{"formula": "ruthenium gold oxide RuAu₂O₅", "sg": "I4mm", "case": "in the RuCu₂O₅ lattice", "xc": "vdW-DF2", "average DOS within approximately ±0.2 eV of the Fermi level [states/eV per atom]": 0.274}
{"formula": "MgH2", "sg": "Fm-3m", "xc": "DFT (PBEsol)", "average DOS within approximately ±0.2 eV of the Fermi level [states/eV per atom]": 0.084, "Hill-averaged shear modulus GH [GPa]": 22.35, "VRH Young's modulus [GPa]": 59.85, "single-crystal elastic constant C11 [GPa]": 138.3, "single-crystal elastic constant C12 [GPa]": 23.83, "single-crystal elastic constant C44 [GPa]": 10.46}
{"formula": "Al5N2As3", "sg": "R3m", "xc": "SCAN", "average DOS within approximately ±0.2 eV of the Fermi level [states/eV per atom]": 0.044}
{"formula": "Ce₂O₂Te", "sg": "I4/mmm", "xc": "PBEsol+SOC", "average DOS within approximately ±0.2 eV of the Fermi level [states/eV per atom]": 2.259, "largest single-site spin moment (m_max) [μB]": 0.861, "largest orbital moment magnitude on any atom [μB]": 0.793}
{"formula": "intermetallic WCo₂Zn", "sg": "P4/mmm", "case": "-1.6% equibiaxial strain in (001)", "xc": "HISS+SOC", "average DOS within approximately ±0.2 eV of the Fermi level [states/eV per atom]": 0.416, "mean Fermi velocity ⟨vF⟩ [10⁵ m/s]": 6.562}
{"formula": "intermetallic W₅Cu", "sg": "P4/mmm", "xc": "BLYP", "average DOS within approximately ±0.2 eV of the Fermi level [states/eV per atom]": 0.658}
{"formula": "WP2", "sg": "Cmc21", "xc": "vdW-DF-cx", "average DOS within approximately ±0.2 eV of the Fermi level [states/eV per atom]": 0.177}
{"formula": "CGeSi₃", "sg": "C2/m", "case": "under 16 GPa pressure", "xc": "DFT (PBEsol)", "average DOS within approximately ±0.2 eV of the Fermi level [states/eV per atom]": 0.221}
{"formula": "Mn2Fe3Ni5", "sg": "P4/mmm", "xc": "vdW-DF-cx", "average DOS within approximately ±0.2 eV of the Fermi level [states/eV per atom]": 1.082, "electron spin polarization in an energy window around EF [%]": 26.71, "largest single-site spin moment (m_max) [μB]": 2.537}
{"formula": "NaEuAg₂Cu₂Ge₄", "sg": "C222", "xc": "hybrid DFT (HSE06)", "average DOS within approximately ±0.2 eV of the Fermi level [states/eV per atom]": 0.326, "largest single-site spin moment (m_max) [μB]": 6.907}
{"formula": "zirconium germanide ZrGe₂", "sg": "I4/mmm", "xc": "DFT (LDA)", "average DOS within approximately ±0.2 eV of the Fermi level [states/eV per atom]": 0.993, "mean Fermi velocity ⟨vF⟩ [10⁵ m/s]": 3.869}
{"formula": "Y₅SeP₄", "sg": "R3̄m", "xc": "DFT (r2SCAN)", "average DOS within approximately ±0.2 eV of the Fermi level [states/eV per atom]": 0.192}
{"formula": "intermetallic Y₄PtGa₃", "sg": "Imm2", "case": "under 2 GPa pressure", "xc": "DFT (r2SCAN)", "average DOS within approximately ±0.2 eV of the Fermi level [states/eV per atom]": 0.612}
{"formula": "intermetallic Li₃Mg", "sg": "Fm3̄m", "xc": "hybrid DFT (HSE06)", "average DOS within approximately ±0.2 eV of the Fermi level [states/eV per atom]": 0.451, "mean Fermi velocity ⟨vF⟩ [10⁵ m/s]": 8.651}
{"formula": "Co2Cu3Au3", "sg": "P2/m", "xc": "DFT (r2SCAN)", "average DOS within approximately ±0.2 eV of the Fermi level [states/eV per atom]": 0.481, "electron spin polarization in an energy window around EF [%]": -44.28, "largest single-site spin moment (m_max) [μB]": 2.050}
{"formula": "Sr₂Cu₂HgO₂Se₂", "sg": "I4/mmm", "xc": "DFT (PBEsol)", "average DOS within approximately ±0.2 eV of the Fermi level [states/eV per atom]": 0.054}
{"formula": "intermetallic Ti₃Pd₂PtIn₃", "sg": "P6̄2m", "case": "uniaxial [0001] strain of +3.6%, laterally clamped", "xc": "DFT (PBEsol)", "average DOS within approximately ±0.2 eV of the Fermi level [states/eV per atom]": 0.650, "electron spin polarization in an energy window around EF [%]": 8.03, "largest single-site spin moment (m_max) [μB]": 0.330, "uniaxial stress (+ tensile, − compressive) [GPa]": 4.332}
{"formula": "strontium ruthenium germanide SrRu₂Ge₂", "sg": "I4/mmm", "xc": "DFT (r2SCAN)", "average DOS within approximately ±0.2 eV of the Fermi level [states/eV per atom]": 0.394}
{"formula": "Zr5Se4", "sg": "I4/m", "xc": "BEEF-vdW", "average DOS within approximately ±0.2 eV of the Fermi level [states/eV per atom]": 0.677}
{"formula": "magnesium iridium zinc oxide Mg₂IrZnO₆", "sg": "R3", "xc": "DFT (PBEsol)", "average DOS within approximately ±0.2 eV of the Fermi level [states/eV per atom]": 0.700}
{"formula": "Sc6AlGaO2", "sg": "Fmmm", "xc": "hybrid DFT (HSE06)", "average DOS within approximately ±0.2 eV of the Fermi level [states/eV per atom]": 0.414}
{"formula": "vanadium nickel germanide VNi₇Ge₂", "sg": "I4/mmm", "case": "under 4 GPa pressure", "xc": "optB88-vdW", "average DOS within approximately ±0.2 eV of the Fermi level [states/eV per atom]": 0.459}
{"formula": "Pb3Ni2O5", "sg": "Cmmm", "xc": "DFT (LDA)", "average DOS within approximately ±0.2 eV of the Fermi level [states/eV per atom]": 0.724, "largest single-site spin moment (m_max) [μB]": 0.004}
{"formula": "Ru3Ir4", "sg": "I4/mmm", "case": "on the lattice of Ni3Ir4", "xc": "DFT (LDA)", "average DOS within approximately ±0.2 eV of the Fermi level [states/eV per atom]": 0.879}